Calculated properties

Calculations on trigonal Sr$_2$TeCl$_2$ (P$\bar{3}$m1, #164) with PBEsol yield a long-wavelength index of refraction (isotropic average) of 2.048 and a birefringence (n$_e$ − n$_o$) of -0.098. With PBEsol, we obtain for tetragonal ScSi$_2$NbO$_8$ (I$\bar{4}$m2, #119) a long-wavelength index of refraction (isotropic average) of 2.169 and a birefringence (n$_e$ − n$_o$) of 0.065. With PBEsol, we obtain for trigonal Sc$_2$O$_2$Se (P$\bar{3}$m1, #164) a long-wavelength index of refraction (isotropic average) of 2.705. With PBEsol, we obtain for tetragonal NaGaSiO$_4$ (I$\bar{4}$, #82) a long-wavelength index of refraction (isotropic average) of 1.628 and a birefringence (n$_e$ − n$_o$) of 0.020.